DFT results

Q: What does PET-MAD-S 1.6 (machine-learned potential) give for cubic Ca₃PCl₃ (Pm3̄m, cubic)?
A: The longitudinal speed of sound in a polycrystal is 5.889 km/s, the transverse speed of sound in a polycrystal is 3.557 km/s and the elastic Debye temperature is 393.9 K.